DFT results

| compound | system | method | isotropic ¹⁴N hyperfine coupling a [MHz] | axial ¹⁴N hyperfine coupling b (A∥ = a + 2b) [MHz] | quadrupole coupling eQVzz/h of ¹⁴N [MHz] | field-gradient asymmetry η | net spin on the atom (in its Voronoi cell) [electrons] | net s spin on the atom (in its PAW sphere) [electrons] |
|---|---|---|---|---|---|---|---|---|
| beta-silicon nitride | C dopant on a N site neighboring a Ge dopant on a Si site, charge 0, spin 1/2, on the N site with 3 Si at a mean 1.73 Å, about Cs symmetry, nucleus: N with 2 Si at 1.72 Å and 1 Ge at 1.82 Å, 3.02 Å from the atom with the most spin, mean of 2 alike | HSE | 1.45 | 0.69 | -2.73 | 0.47 | 0.010 | 0.001 |